Computed values

With r2SCAN+rVV10, from the optical spectrum, we obtain for BaMg4Si2 (Cmmm) an intraband plasma frequency of 4.01 eV.